First-principles data

We ran r²SCAN+rVV10 on In-doped polar orthorhombic HfO2 (Pca2₁) with In on 6.25% of cation sites and charge-compensating vacancies on 1.56% of O sites (epitaxially strained to the (001) plane of the polar phase at -2% biaxial strain, in its own lowest-energy orientation, single Hf30In2O63 SQS) and found that its average Bader charge of In is 2.00 e, its average Bader charge of Hf is 2.73 e and its average Bader charge of O is -1.36 e.